Computed values

DFT (PBE) gives cadmium antimonide (CdSb) [P63/mmc] a density of electronic states g(E) within roughly 0.2 eV on either side of the Fermi level of 0.503 states/eV per atom, an avg. Fermi velocity v_F of 9.547 10⁵ m/s and a total-energy difference E − E_Pbca of 159.6 meV atom⁻¹. WC gives HfTaNb2N4 [P4/mmm] a density of electronic states g(E) within roughly 0.2 eV on either side of the Fermi level of 0.430 states/eV per atom. DFT (PBE) gives HfTa2C3 [I4/mmm] (-0.8% strain applied along the [100] axis) a density of electronic states g(E) within roughly 0.2 eV on either side of the Fermi level of 0.293 states/eV per atom, a strain-induced change in total energy of 1.055 meV atom⁻¹ and a uniaxial stress (tension positive) of -3.764 GPa. DFT (PBEsol) predicts that Pr2CN2O2 [P-3m1] (+0.75% uniaxial strain along [11-20]) has a density of electronic states g(E) within roughly 0.2 eV on either side of the Fermi level of 1.694 states/eV per atom, a DOS spin polarization near E_F of 100 %, a maximum local spin moment of 1.874 μ_B, a strain-induced change in total energy of -0.226 meV atom⁻¹ and a uniaxial stress (tension positive) of 0.898 GPa. revPBE predicts that TiW [Cmmm] (+2% equibiaxial strain in (001), other strain components zero) has a density of electronic states g(E) within roughly 0.2 eV on either side of the Fermi level of 1.466 states/eV per atom, an avg. Fermi velocity v_F of 3.774 10⁵ m/s, a strain-induced change in total energy of 18.52 meV atom⁻¹ and an average in-plane stress (tensile positive) of 8.361 GPa. DFT (PBEsol) predicts that Si2CGe [R3m] (-0.5% strain applied along the [0001] axis) has a density of electronic states g(E) within roughly 0.2 eV on either side of the Fermi level of 0.215 states/eV per atom. DFT (PBEsol) predicts that NbMoCo4 [F-43m] has a density of electronic states g(E) within roughly 0.2 eV on either side of the Fermi level of 1.802 states/eV per atom, a Hill shear modulus of 120.8 GPa, an aggregate Young's modulus Y (VRH) of 316.6 GPa, a single-crystal elastic constant C11 of 416.6 GPa, a single-crystal elastic constant C12 of 209.6 GPa and a single-crystal elastic constant C44 of 133.9 GPa. DFT (PBE) gives Ga4O4TeSe [Cmmm] (remark: doubtful) a density of electronic states g(E) within roughly 0.2 eV on either side of the Fermi level of 0.255 states/eV per atom.